According to PBEsol, zinc at the aluminum position (Zn_Al) (15-fold site) in Fe3Al2Si3 [P-1] (1/8 substitution) has a substitutional energy of 0.87 eV. At the r2SCAN+D4+SOC level, Sr2BiF2 [I4/mmm] shows an average DOS within approximately ±0.4 eV of the Fermi level of 0.157 states/eV per atom.